Relaxed structures from a DFT study of Sb on Se's site in MgZn3Se4 (P-43m)

They can include metastable forms and reference structures, such as a clean host or a free molecule. Learned potentials proposed many of the starting structures, and made any amorphous part.

A periodic cell (Mg12SbSe47Zn36, charge +2, atomic moments summing to 0.5 μB), relaxed in r2SCAN:
96
Lattice="5.7376 11.4751 5.7376 5.7376 5.7376 -11.4751 -5.7376 11.4751 -5.7376" pbc="T T T"
Zn 2.89 11.5 -14.306
Zn 0.026 14.33 -14.312
Se 1.495 15.682 -12.885
Se 4.236 24.442 -12.869
Mg 0.071 17.221 -11.462
Mg 5.696 17.222 -11.514
Zn 2.891 20.035 -11.45
Mg -0.028 11.484 -11.44
Zn 2.926 14.307 -11.438
Se 4.253 10.053 -10.053
Se 7.118 18.76 -10.066
Se 1.499 12.934 -10.012
Se -1.416 15.779 -10.005
Se 4.284 15.766 -9.989
Se 1.479 18.701 -9.975
Se 4.245 21.518 -10.02
Zn 0.143 14.446 -8.657
Zn -0.011 8.662 -8.558
Zn 2.87 11.521 -8.585
Zn -2.753 11.668 -8.589
Zn 5.749 14.386 -8.585
Zn 2.906 17.255 -8.59
Zn 8.46 17.415 -8.615
Zn 0.015 20.101 -8.574
Zn 5.716 20.151 -8.589
Zn 2.875 22.978 -8.584
Zn 5.395 8.903 -8.326
Se 4.259 7.17 -7.178
Se 1.512 10.022 -7.195
Se 7.226 9.98 -7.218
Se -1.27 13.034 -7.242
Se 4.298 12.968 -7.197
Se 1.544 15.782 -7.185
Se 7.239 15.799 -7.173
Se 4.279 18.735 -7.181
Se 9.985 18.758 -7.22
Se 1.469 21.511 -7.185
Se 7.196 21.524 -7.189
Se 4.267 24.442 -7.191
Zn -2.829 14.402 -5.954
Zn 2.9 2.929 -5.737
Mg -0.013 5.78 -5.743
Zn 2.865 8.627 -5.695
Mg 0.077 11.494 -5.723
Mg 5.737 11.471 -5.731
Zn 2.902 14.354 -5.712
Mg 0.007 17.171 -5.745
Mg 5.716 17.248 -5.709
Zn 2.883 20.15 -5.74
Zn 8.539 20.09 -5.723
Zn -2.747 8.632 -5.564
Zn 8.498 14.352 -5.59
Sb -4.148 12.403 -4.822
Se 1.506 7.2 -4.275
Se 4.286 10.009 -4.252
Se 1.503 12.963 -4.254
Se -1.51 15.71 -4.294
Se 10.018 15.76 -4.252
Se 1.497 18.677 -4.274
Se -1.259 9.964 -4.195
Se 7.146 12.932 -4.214
Se 4.267 15.777 -4.234
Se 7.167 18.728 -4.242
Se 4.225 21.518 -4.195
Zn -0.306 19.733 -3.191
Zn 0.007 2.927 -2.913
Zn 2.936 5.786 -2.89
Zn -2.824 11.275 -2.85
Zn 2.903 11.504 -2.866
Zn -0.012 14.319 -2.888
Zn 8.566 17.246 -2.902
Zn 0.139 8.556 -2.779
Zn 5.715 14.384 -2.815
Zn 2.873 17.212 -2.806
Se 1.481 4.348 -1.541
Se -1.526 12.923 -1.531
Se 1.434 15.746 -1.486
Se 7.214 15.787 -1.46
Se -1.416 7.206 -1.446
Se 4.301 7.233 -1.426
Se 1.531 10.046 -1.428
Se 4.271 12.963 -1.428
Se 4.229 18.754 -1.447
Se 1.708 21.986 -0.975
Mg 0.074 5.772 0.012
Zn 2.896 8.643 0.016
Mg 5.785 11.523 0.026
Zn 2.869 14.389 -0.01
Mg 0.047 17.219 0.031
Se 1.502 7.26 1.497
Se 7.242 13.002 1.486
Se 4.252 15.783 1.46
Se 1.498 18.709 1.492
Se 4.276 10.113 1.572
Zn 2.854 5.729 2.835
Mg 4.881 10.657 4.844

A periodic cell (Mg12SbSe47Zn36, charge +2, atomic moments summing to 0.5 μB), relaxed in r2SCAN:
96
Lattice="5.7376 11.4751 5.7376 5.7376 5.7376 -11.4751 -5.7376 11.4751 -5.7376" pbc="T T T"
Sb 0.945 18.172 -15.47
Zn 0.192 14.342 -14.201
Zn 2.944 16.999 -14.245
Se 4.236 18.673 -12.973
Se 4.294 12.937 -12.878
Se 1.556 15.691 -12.712
Mg 0.015 11.523 -11.477
Zn -2.823 14.386 -11.465
Mg 5.713 17.233 -11.477
Zn 2.857 20.066 -11.474
Zn 2.827 8.683 -11.43
Mg 5.753 11.506 -11.394
Mg 0.024 17.235 -11.369
Mg 5.762 22.956 -11.423
Zn 2.97 14.283 -11.314
Se 4.197 10.099 -9.972
Se 7.233 12.99 -9.966
Se 4.269 21.479 -10.019
Se 1.471 12.933 -9.943
Se -1.465 15.752 -9.937
Se 4.318 15.777 -9.93
Se 1.5 18.709 -9.943
Zn 0.006 8.659 -8.566
Zn 8.578 11.47 -8.617
Zn 0.043 14.356 -8.588
Zn 5.755 14.37 -8.559
Zn 0.024 20.105 -8.553
Zn 5.749 20.114 -8.592
Zn 2.931 22.949 -8.599
Zn 2.871 5.938 -8.463
Zn 5.505 8.72 -8.501
Zn 2.844 11.523 -8.502
Zn 2.889 17.23 -8.545
Se 7.193 9.996 -7.22
Se -1.437 12.897 -7.198
Se 4.308 12.968 -7.151
Se 1.486 15.744 -7.169
Se 7.261 15.836 -7.199
Se 4.318 18.701 -7.183
Se 1.511 21.522 -7.187
Se 7.207 21.522 -7.206
Se 4.3 24.48 -7.229
Se 1.456 10.039 -7.133
Se 4.224 7.306 -6.975
Zn 8.34 14.041 -6.068
Zn -2.566 14.644 -6.076
Mg 0.057 5.764 -5.74
Zn -2.806 8.573 -5.69
Mg 5.748 11.462 -5.694
Zn 2.892 14.361 -5.702
Mg 0.019 17.208 -5.709
Mg 5.761 17.252 -5.68
Zn 2.919 20.113 -5.743
Zn 2.806 8.718 -5.571
Mg 0.018 11.49 -5.641
Se 4.286 15.776 -4.254
Se 1.527 18.669 -4.303
Se 4.304 21.512 -4.27
Se 1.466 7.211 -4.196
Se -1.395 9.937 -4.224
Se 4.291 10.062 -4.169
Se 1.505 12.966 -4.226
Se 7.248 12.976 -4.249
Se -1.478 15.716 -4.238
Se 7.226 18.734 -4.226
Se 10.523 16.264 -3.962
Zn 0.083 20.064 -2.965
Zn 5.745 14.408 -2.862
Zn 2.881 22.969 -2.919
Zn -2.83 5.756 -2.835
Zn 2.897 5.793 -2.832
Zn 0.049 8.591 -2.76
Zn 2.902 11.536 -2.789
Zn 0.04 14.322 -2.827
Zn 2.894 17.233 -2.843
Se 1.428 4.306 -1.461
Se 1.466 15.785 -1.464
Se 7.274 15.778 -1.494
Se -1.392 18.667 -1.511
Se 4.3 18.694 -1.459
Se 1.56 21.424 -1.518
Se 4.294 7.228 -1.413
Se 1.499 10.042 -1.417
Se 4.313 13.013 -1.435
Zn 2.894 8.64 0.027
Mg 5.768 11.509 0
Zn 2.887 14.41 0.001
Se 1.44 13.009 1.417
Se 4.307 10.047 1.493
Se 7.237 12.981 1.461
Se 4.292 15.802 1.459
Se 1.499 18.699 1.497
Zn 2.849 11.577 2.76
Zn 5.756 14.379 2.804
Se 4.201 13.069 4.201
Mg 5.265 11.038 5.089

A periodic cell (Mg6SbSe23Zn18, charge +2, atomic moments summing to 0.6 μB), relaxed in r2SCAN:
48
Lattice="-5.7376 -5.7376 5.7376 -5.7376 5.7376 5.7376 -5.7376 0 -11.4751" pbc="T T T"
Se -10.004 -1.534 -7.175
Se -7.273 1.432 -7.196
Zn -8.389 -2.789 -5.842
Mg -5.69 0.084 -5.78
Zn -8.654 2.81 -5.748
Se -7.143 -1.343 -4.279
Se -10.014 1.444 -4.289
Se -12.921 -1.505 -4.248
Se -12.982 4.225 -4.222
Sb -9.481 -4.061 -3.757
Zn -5.674 -2.768 -2.951
Zn -2.864 -0.008 -2.858
Zn -8.593 0.066 -2.856
Zn -11.487 2.782 -2.919
Zn -5.639 2.786 -2.827
Zn -11.575 -2.807 -2.675
Se -7.52 -4.157 -1.781
Se -15.712 -1.471 -1.481
Se -4.261 -1.476 -1.455
Se -12.955 1.421 -1.546
Se -7.182 1.477 -1.45
Se -10.017 -1.344 -1.417
Se -10.083 4.109 -1.375
Mg -5.73 -0.008 0.008
Mg -11.514 0.083 0.03
Zn -8.674 -2.751 0.052
Zn -8.572 2.779 0.089
Se -12.827 -1.628 1.389
Se -9.946 -4.277 1.454
Se -7.185 -1.475 1.478
Se -10.011 1.442 1.527
Se -4.272 1.454 1.48
Se -7.214 4.281 1.465
Zn -5.722 -2.891 2.857
Zn -8.575 -0.017 2.899
Zn -2.926 -0.034 2.876
Zn -5.731 2.855 2.852
Zn -14.167 -0.661 3.028
Se -7.236 -4.217 4.279
Se -10.013 -1.454 4.274
Se -7.19 1.473 4.274
Mg -6.047 5.442 5.469
Mg -11.561 -0.014 5.657
Mg -5.745 -0.032 5.729
Zn -8.628 2.819 5.738
Zn -8.645 -2.849 5.789
Se -10.087 1.435 7.139
Zn -8.648 -0.014 8.521

A periodic cell (Mg6SbSe23Zn18, charge +4, atomic moments summing to 0.5 μB), relaxed in r2SCAN with forces of up to 0.14 eV/Å left:
48
Lattice="-5.7376 -5.7376 5.7376 -5.7376 5.7376 5.7376 -5.7376 0 -11.4751" pbc="T T T"
Se -7.204 -1.312 -9.955
Se -7.387 1.502 -7.096
Zn -8.272 -2.506 -6.07
Mg -11.497 0.035 -5.659
Mg -5.757 0.12 -5.736
Zn -8.714 2.955 -5.647
Se -7.135 -1.445 -4.273
Se -9.988 1.473 -4.237
Sb -10.959 -5.334 -4.098
Zn -8.59 0.003 -2.882
Zn -2.885 0.251 -2.939
Zn -11.486 2.781 -2.932
Zn -14.348 0 -2.826
Zn -11.791 -2.741 -2.669
Se -10.173 4.739 -1.953
Se -9.96 -1.57 -1.594
Se -4.173 -1.394 -1.511
Se -12.891 1.472 -1.466
Se -7.185 1.521 -1.502
Se -7.047 -4.174 -1.429
Se -15.798 -1.352 -1.353
Mg -11.32 -0.008 -0.095
Zn -8.57 -2.823 -0.014
Mg -5.76 -0.024 -0.029
Zn -8.199 2.611 0.36
Se -9.997 -4.186 1.406
Se -12.804 -1.48 1.369
Se -4.259 1.448 1.392
Se -7.193 -1.463 1.481
Se -9.951 1.463 1.459
Se -7.123 4.36 1.593
Zn -11.363 2.902 2.803
Zn -5.473 2.882 2.81
Zn -5.798 -2.883 2.89
Zn -11.384 -2.825 2.879
Zn -8.571 -0.008 2.879
Zn -3.047 0.088 2.961
Zn -13.706 -0.234 3.123
Se -4.353 -1.464 4.302
Se -9.957 -1.441 4.287
Se -7.123 1.565 4.253
Se -7.126 -4.311 4.377
Mg -6.921 4.578 4.615
Zn -8.915 2.564 5.514
Zn -8.6 -2.88 5.711
Mg -11.379 0.014 5.788
Se -7.271 -1.451 7.21
Se -9.987 1.501 7.302

A periodic cell (Mg12SbSe47Zn36, charge +4, atomic moments summing to 0.5 μB), relaxed in r2SCAN:
96
Lattice="5.7376 11.4751 5.7376 5.7376 5.7376 -11.4751 -5.7376 11.4751 -5.7376" pbc="T T T"
Sb 0.526 17.533 -15.523
Se 1.251 16.14 -13.361
Mg -0.066 17.323 -11.428
Zn 2.834 20.061 -11.447
Zn 3.208 14.069 -11.118
Se 4.235 10.05 -10.059
Se 1.444 12.95 -9.996
Se -1.438 15.753 -10.017
Se 4.312 15.834 -9.973
Se 1.469 18.685 -9.992
Se 4.251 21.489 -10.045
Zn 5.671 25.674 -8.68
Zn -0.04 8.679 -8.597
Zn 2.872 11.514 -8.574
Zn 0.035 14.396 -8.603
Zn 5.767 14.383 -8.608
Zn 2.845 17.25 -8.553
Zn 0.011 20.099 -8.589
Zn 5.71 20.126 -8.61
Zn 2.886 22.908 -8.598
Zn 8.587 22.916 -8.585
Zn 5.399 8.823 -8.385
Se 7.215 9.96 -7.262
Se 1.459 10.06 -7.217
Se -1.456 12.925 -7.244
Se 4.318 12.975 -7.216
Se 1.485 15.746 -7.19
Se 7.295 15.844 -7.24
Se 4.293 18.695 -7.225
Se 1.476 21.487 -7.204
Se 7.192 21.479 -7.199
Se 4.245 24.44 -7.205
Se 4.116 7.25 -7.118
Se 10.087 18.657 -7.102
Mg 10.309 16.078 -6.894
Zn -2.533 14.695 -6.103
Zn 8.247 13.998 -6.013
Zn 2.928 20.119 -5.77
Zn 2.865 2.916 -5.722
Mg 5.72 11.433 -5.75
Mg 0.041 11.531 -5.736
Zn 2.901 14.357 -5.744
Mg 0.021 17.223 -5.742
Mg 5.735 17.238 -5.73
Zn 8.573 20.067 -5.746
Mg 5.719 22.945 -5.746
Zn 2.763 8.724 -5.647
Se -1.363 9.908 -4.356
Se 1.479 7.188 -4.266
Se 1.523 12.951 -4.281
Se 4.293 15.75 -4.293
Se 10 15.897 -4.253
Se 1.566 18.645 -4.338
Se 7.145 18.745 -4.273
Se 4.276 10.019 -4.245
Se 7.175 12.912 -4.235
Se -1.451 15.736 -4.248
Se 4.23 21.532 -4.247
Zn 0.219 20.057 -3.006
Zn 2.928 5.784 -2.894
Zn 2.902 11.503 -2.859
Zn 0.116 14.351 -2.905
Zn 5.689 14.368 -2.865
Zn 2.937 17.218 -2.873
Zn 2.788 22.975 -2.877
Zn 0.104 8.579 -2.843
Zn 8.397 17.331 -2.791
Zn -2.276 11.136 -2.592
Se 1.452 4.311 -1.522
Se -1.477 7.241 -1.485
Se 1.511 10.025 -1.458
Se -1.406 13.002 -1.465
Se 4.277 12.96 -1.458
Se 7.177 15.734 -1.468
Se 1.492 15.79 -1.498
Se -1.421 18.729 -1.523
Se 4.28 18.704 -1.472
Se 4.29 7.229 -1.445
Se 1.406 21.528 -1.4
Mg 0.036 5.771 -0.01
Zn 2.906 8.635 0.015
Mg 0.077 11.503 -0.003
Mg 5.758 11.495 -0.013
Zn 2.914 14.419 -0.041
Mg 0.003 17.201 -0.013
Mg 5.719 17.216 0.013
Zn 2.819 20.033 -0.042
Se 7.204 12.973 1.448
Se 1.451 13.063 1.411
Se 1.48 7.257 1.464
Se 4.307 10.056 1.546
Se 4.274 15.754 1.506
Se 1.47 18.664 1.463
Zn 2.886 11.748 2.748
Zn 2.843 5.753 2.804
Zn 5.74 14.309 2.852

A periodic cell (Mg6SbSe23Zn18, charge +4, atomic moments summing to 0.5 μB), relaxed in r2SCAN with forces of up to 0.11 eV/Å left:
48
Lattice="-5.7376 -5.7376 5.7376 -5.7376 5.7376 5.7376 -5.7376 0 -11.4751" pbc="T T T"
Se -10.029 4.301 -7.151
Se -7.297 1.478 -7.148
Zn -8.351 -2.583 -6.047
Mg -11.316 0.058 -5.829
Mg -5.785 0.037 -5.702
Zn -8.661 2.885 -5.637
Sb -11.171 -3.982 -5.183
Se -12.55 -1.813 -4.493
Se -12.784 4.385 -4.388
Se -7.219 -1.501 -4.228
Se -9.992 1.461 -4.236
Zn -3.212 -0.255 -3.244
Zn -11.393 2.937 -2.958
Zn -8.568 0.045 -2.874
Zn -14.621 0.305 -2.514
Zn -11.767 -2.509 -2.294
Se -7.197 -4.231 -1.456
Se -12.836 1.502 -1.514
Se -7.181 1.52 -1.497
Se -4.162 -1.499 -1.425
Se -9.925 -1.398 -1.395
Se -10.035 4.288 -1.412
Mg -5.737 0.019 -0.076
Zn -8.566 -2.861 0.038
Zn -8.584 2.849 -0.007
Mg -11.4 0.088 0.073
Se -4.192 1.461 1.335
Se -12.918 -1.433 1.431
Se -7.186 -1.41 1.436
Se -10.033 -4.201 1.455
Se -9.929 1.522 1.504
Se -7.12 4.265 1.511
Zn -5.632 -2.718 2.704
Zn -2.743 0.077 2.685
Zn -5.517 2.774 2.785
Zn -11.467 -2.804 2.892
Zn -8.52 0.075 2.857
Zn -11.427 2.828 2.864
Zn -14.014 -0.326 3.215
Se -4.16 -1.346 4.082
Se -7.035 -4.183 4.237
Se -9.963 -1.374 4.219
Se -7.104 1.551 4.272
Mg -6.881 4.66 4.479
Zn -8.703 -2.84 5.609
Mg -11.451 0.026 5.72
Zn -8.513 2.787 5.898
Se -9.975 1.456 7.2

A periodic cell (Mg6SbSe23Zn18, charge +4, net moment 1 μB), relaxed in HSE06 with forces of up to 0.11 eV/Å left:
48
Lattice="-5.7376 -5.7376 5.7376 -5.7376 5.7376 5.7376 -5.7376 0 -11.4751" pbc="T T T"
Zn -8.595 0.069 -8.597
Se -7.214 1.48 -7.17
Zn -8.265 -2.488 -6.039
Mg -11.407 0.012 -5.669
Mg -5.733 0.036 -5.671
Zn -8.561 2.842 -5.626
Se -12.711 4.428 -4.304
Se -7.19 -1.439 -4.201
Se -9.971 1.473 -4.238
Zn -2.983 0.283 -2.943
Zn -14.333 0.093 -2.837
Zn -8.568 0.079 -2.823
Zn -11.363 2.839 -2.83
Zn -11.792 -2.482 -2.529
Se -7.216 -4.246 -1.476
Se -9.958 -1.422 -1.468
Se -4.194 -1.416 -1.505
Se -12.886 1.487 -1.454
Se -7.16 1.509 -1.416
Se -10.02 4.266 -1.366
Se -15.763 -1.288 -1.22
Zn -8.576 -2.829 0
Mg -5.736 -0.038 -0.012
Mg -11.375 0.059 0.044
Zn -8.585 2.852 0.05
Sb -16.405 0.233 0.817
Se -10.074 -4.13 1.417
Se -12.868 -1.443 1.445
Se -4.19 1.43 1.387
Se -7.182 -1.46 1.488
Se -9.941 1.486 1.522
Se -7.207 4.36 1.561
Zn -5.902 2.559 2.503
Zn -11.45 2.831 2.843
Zn -5.797 -2.871 2.897
Zn -11.461 -2.811 2.942
Zn -8.602 -0.031 2.869
Zn -14.132 -0.265 3.093
Se -4.28 -1.424 4.223
Se -9.972 -1.431 4.312
Se -7.143 1.514 4.317
Se -7.13 -4.351 4.351
Mg -6.988 4.486 4.416
Zn -8.887 2.631 5.615
Zn -8.575 -2.86 5.69
Mg -11.472 0.022 5.731
Se -7.267 -1.403 7.204
Se -10.057 1.468 7.279

A periodic cell (Mg6SbSe23Zn18, charge +3), relaxed in HSE06 with forces of up to 0.12 eV/Å left:
48
Lattice="-5.7376 -5.7376 5.7376 -5.7376 5.7376 5.7376 -5.7376 0 -11.4751" pbc="T T T"
Se -6.769 -1.122 -9.959
Zn -8.542 0.068 -8.609
Se -7.223 1.494 -7.144
Zn -8.32 -2.53 -6.053
Mg -5.73 -0.011 -5.708
Mg -11.381 -0.012 -5.648
Zn -8.518 2.908 -5.589
Sb -10.492 -5.182 -4.765
Se -7.221 -1.462 -4.231
Se -9.959 1.498 -4.246
Zn -2.994 0.229 -2.974
Zn -14.349 0.105 -2.82
Zn -8.574 0.075 -2.843
Zn -11.305 2.902 -2.802
Zn -11.791 -2.512 -2.561
Se -7.295 -4.323 -1.549
Se -9.968 -1.43 -1.489
Se -4.23 -1.439 -1.526
Se -12.861 1.506 -1.483
Se -7.147 1.464 -1.408
Se -9.938 4.23 -1.306
Se -15.679 -1.117 -1.048
Zn -8.582 -2.882 -0.052
Mg -5.73 -0.07 0.004
Mg -11.396 0.034 0.044
Zn -8.557 2.808 0.079
Se -10.085 -4.17 1.389
Se -4.2 1.42 1.408
Se -12.799 -1.471 1.511
Se -7.213 -1.488 1.465
Se -9.952 1.461 1.54
Se -7.191 4.327 1.591
Zn -5.928 2.53 2.531
Zn -14.415 -0.188 2.802
Zn -11.518 2.788 2.846
Zn -5.812 -2.89 2.873
Zn -8.617 -0.072 2.869
Zn -11.433 -2.857 2.953
Se -4.285 -1.419 4.181
Se -7.225 -4.327 4.267
Se -9.981 -1.448 4.334
Se -7.132 1.484 4.345
Mg -6.84 4.62 4.597
Zn -8.984 2.536 5.487
Zn -8.581 -2.874 5.703
Mg -11.553 -0.006 5.691
Se -7.284 -1.396 7.209
Se -10.087 1.434 7.241

A periodic cell (Mg6SbSe23Zn18, charge +2, net moment 1 μB), relaxed in HSE06:
48
Lattice="-5.7376 -5.7376 5.7376 -5.7376 5.7376 5.7376 -5.7376 0 -11.4751" pbc="T T T"
Se -7.213 -1.451 -9.978
Se -7.251 1.475 -7.177
Zn -8.548 -2.807 -5.941
Mg -11.41 0.032 -5.702
Mg -5.764 -0.021 -5.72
Zn -8.47 2.89 -5.567
Sb -9.864 -4.826 -4.835
Se -7.243 -1.507 -4.291
Se -9.945 1.494 -4.27
Zn -5.748 -2.87 -2.877
Zn -8.551 0.027 -2.886
Zn -2.988 0.121 -2.869
Zn -11.342 2.944 -2.914
Zn -14.254 0.19 -2.848
Zn -5.659 2.833 -2.779
Zn -11.792 -2.534 -2.549
Se -7.226 -4.266 -1.488
Se -9.95 -1.465 -1.487
Se -4.246 -1.469 -1.453
Se -12.752 1.543 -1.516
Se -7.186 1.472 -1.427
Se -9.975 4.267 -1.386
Se -15.494 -0.977 -0.972
Zn -8.586 -2.884 0.016
Mg -11.369 0.045 0.019
Mg -5.742 -0.037 -0.007
Zn -8.595 2.856 0.042
Se -10.05 -4.248 1.428
Se -12.746 -1.473 1.528
Se -7.223 -1.449 1.484
Se -9.96 1.489 1.529
Se -4.271 1.481 1.452
Se -7.213 4.354 1.546
Zn -6.059 2.54 2.575
Zn -5.772 -2.838 2.88
Zn -14.262 -0.162 2.938
Zn -8.608 -0.004 2.909
Zn -2.897 0.033 2.853
Se -4.296 -1.406 4.223
Se -7.237 -4.23 4.29
Se -9.984 -1.445 4.322
Se -7.221 1.516 4.388
Mg -6.553 4.928 4.914
Mg -11.494 0.015 5.717
Zn -8.62 -2.834 5.764
Zn -8.729 2.867 5.887
Se -7.247 -1.388 7.212
Se -10.084 1.442 7.267

A periodic cell (Mg6SbSe23Zn18, charge +1, net moment 2 μB), relaxed in HSE06:
48
Lattice="-5.7376 -5.7376 5.7376 -5.7376 5.7376 5.7376 -5.7376 0 -11.4751" pbc="T T T"
Se -7.237 -1.477 -9.968
Se -10.019 -1.482 -7.187
Se -7.293 1.44 -7.133
Zn -8.397 -2.807 -5.906
Mg -5.723 0.03 -5.742
Zn -8.657 2.87 -5.703
Se -7.17 -1.451 -4.272
Se -10.011 1.443 -4.277
Sb -9.963 -4.16 -4.217
Zn -8.606 -0.002 -2.871
Zn -2.871 -0.005 -2.885
Zn -5.703 2.833 -2.859
Zn -11.428 2.869 -2.916
Zn -11.684 -2.826 -2.754
Se -7.185 -4.228 -1.47
Se -15.737 -1.455 -1.471
Se -10.016 -1.478 -1.484
Se -4.258 -1.453 -1.46
Se -12.854 1.436 -1.543
Se -7.205 1.463 -1.476
Se -10.01 4.272 -1.463
Zn -8.617 -2.845 0.012
Mg -11.434 0.013 -0.008
Mg -5.742 0.003 -0.009
Zn -8.579 2.855 0.014
Se -12.878 -1.509 1.422
Se -9.991 -4.272 1.454
Se -7.206 -1.45 1.459
Se -9.993 1.469 1.462
Se -4.288 1.467 1.461
Se -7.192 4.28 1.464
Zn -5.743 -2.85 2.847
Zn -8.597 0.005 2.873
Zn -2.914 0.014 2.874
Zn -11.424 2.888 2.851
Zn -5.742 2.859 2.863
Zn -14.098 -0.204 3.027
Se -7.238 -4.218 4.249
Se -10.018 -1.454 4.26
Se -7.195 1.468 4.279
Mg -5.956 5.58 5.564
Zn -8.648 -2.849 5.746
Mg -11.468 0.001 5.738
Mg -5.751 -0.008 5.746
Zn -8.615 2.854 5.731
Se -7.255 -1.44 7.201
Se -10.031 1.483 7.198
Zn -8.636 0.037 8.59

A periodic cell (Mg6SbSe23Zn18, net moment 1 μB), relaxed in HSE06:
48
Lattice="-5.7376 -5.7376 5.7376 -5.7376 5.7376 5.7376 -5.7376 0 -11.4751" pbc="T T T"
Se -7.213 -1.473 -9.98
Se -7.261 1.468 -7.157
Zn -8.552 -2.809 -5.873
Mg -5.719 0.015 -5.758
Mg -11.474 0.001 -5.733
Zn -8.619 2.873 -5.691
Se -7.18 -1.447 -4.288
Se -10.005 1.453 -4.268
Sb -9.927 -4.194 -4.194
Zn -5.736 -2.86 -2.872
Zn -8.596 -0.018 -2.87
Zn -2.869 -0.005 -2.891
Zn -5.706 2.825 -2.868
Zn -11.425 2.869 -2.872
Zn -11.642 -2.822 -2.839
Se -7.18 -4.267 -1.453
Se -15.732 -1.456 -1.456
Se -10.026 -1.465 -1.478
Se -4.26 -1.459 -1.469
Se -7.193 1.449 -1.465
Se -12.89 1.469 -1.51
Se -9.989 4.22 -1.408
Zn -8.604 -2.858 -0.022
Mg -11.474 0.003 0.007
Mg -5.728 -0.002 -0.004
Zn -8.589 2.825 0.032
Se -9.985 -4.277 1.445
Se -4.276 1.49 1.444
Se -12.881 -1.517 1.47
Se -7.218 -1.445 1.45
Se -10.012 1.454 1.485
Se -7.19 4.264 1.473
Zn -5.743 -2.827 2.847
Zn -2.878 0.045 2.848
Zn -14.278 -0.125 2.923
Zn -8.605 0.002 2.878
Zn -5.728 2.868 2.875
Se -7.233 -4.221 4.241
Se -4.283 -1.408 4.216
Se -10.022 -1.457 4.261
Se -7.198 1.475 4.278
Mg -5.896 5.642 5.61
Zn -8.627 -2.831 5.734
Mg -11.472 -0.001 5.745
Zn -8.61 2.866 5.74
Se -7.274 -1.398 7.194
Se -10.034 1.491 7.204
Zn -8.632 0.056 8.614

A periodic cell (Mg6SbSe23Zn18, charge -1), relaxed in HSE06:
48
Lattice="-5.7376 -5.7376 5.7376 -5.7376 5.7376 5.7376 -5.7376 0 -11.4751" pbc="T T T"
Se -7.231 1.495 -7.2
Mg -5.718 0.032 -5.79
Zn -8.586 -2.836 -5.745
Mg -11.464 -0.011 -5.731
Zn -8.607 2.86 -5.718
Sb -10.047 -4.305 -4.314
Se -7.148 -1.41 -4.277
Se -9.996 1.457 -4.265
Zn -5.752 -2.851 -2.86
Zn -11.478 -2.83 -2.859
Zn -8.596 -0.017 -2.863
Zn -2.874 -0.005 -2.904
Zn -5.713 2.837 -2.884
Zn -11.447 2.861 -2.877
Zn -14.358 0.028 -2.847
Se -4.253 -1.467 -1.469
Se -12.918 1.492 -1.491
Se -7.192 1.465 -1.465
Se -7.169 -4.262 -1.433
Se -10.014 -1.403 -1.414
Se -9.985 4.224 -1.429
Zn -8.594 -2.846 -0.022
Mg -11.511 0.035 0.035
Mg -5.731 -0.006 -0.014
Zn -8.613 2.826 0.021
Se -9.985 -4.268 1.435
Se -4.254 1.466 1.423
Se -12.911 -1.508 1.487
Se -7.201 -1.447 1.469
Se -10.016 1.465 1.508
Se -7.199 4.241 1.468
Zn -2.849 0.027 2.841
Zn -5.72 2.825 2.848
Zn -5.729 -2.837 2.881
Zn -14.333 -0.024 2.886
Zn -8.61 -0.009 2.88
Se -7.243 -4.251 4.217
Se -4.25 -1.413 4.23
Se -4.266 4.221 4.232
Se -10.015 -1.47 4.272
Se -7.204 1.458 4.271
Mg -5.837 5.643 5.627
Zn -8.583 -2.845 5.736
Zn -8.624 2.837 5.747
Mg -11.473 -0.007 5.756
Se -7.24 -1.415 7.215
Se -10.036 1.47 7.224
Se -7.233 4.225 7.202

A periodic cell (Mg6SbSe23Zn18, charge +5), relaxed in HSE06 with forces of up to 0.11 eV/Å left:
48
Lattice="-5.7376 -5.7376 5.7376 -5.7376 5.7376 5.7376 -5.7376 0 -11.4751" pbc="T T T"
Se -7.204 -1.473 -9.937
Sb -5.511 0.387 -9.331
Se -7.072 1.381 -7.457
Zn -8.262 -2.528 -6.036
Mg -5.681 0.041 -5.689
Zn -8.858 3.211 -5.443
Se -7.138 -1.427 -4.252
Se -9.925 1.43 -4.301
Zn -8.514 0.066 -2.854
Zn -2.852 0.266 -2.92
Zn -11.453 2.643 -2.918
Zn -11.799 -2.256 -2.554
Se -10.084 4.545 -1.844
Se -9.874 -1.439 -1.489
Se -4.166 -1.345 -1.504
Se -7.151 1.568 -1.479
Se -7.05 -4.167 -1.423
Se -15.766 -1.333 -1.383
Se -12.886 1.431 -1.426
Zn -8.532 -2.84 0.04
Mg -5.763 -0.02 -0.041
Mg -11.262 0.086 -0.011
Zn -8.155 2.646 0.404
Se -9.991 -4.191 1.411
Se -12.725 -1.482 1.365
Se -4.249 1.448 1.361
Se -7.168 -1.44 1.489
Se -9.915 1.518 1.521
Se -7.066 4.395 1.622
Zn -3.16 -0.05 2.845
Zn -11.356 2.942 2.844
Zn -5.457 2.873 2.808
Zn -5.806 -2.875 2.896
Zn -11.322 -2.833 2.925
Zn -8.535 0.009 2.888
Zn -13.673 -0.252 3.138
Se -7.096 1.599 4.243
Se -4.352 -1.481 4.341
Se -9.925 -1.407 4.306
Se -7.085 -4.32 4.393
Mg -6.839 4.621 4.677
Zn -8.935 2.566 5.456
Zn -8.573 -2.898 5.681
Mg -11.365 0.037 5.794
Mg -5.766 0.068 5.761
Se -7.308 -1.356 7.159
Se -9.997 1.55 7.283
Zn -8.64 0.079 8.625
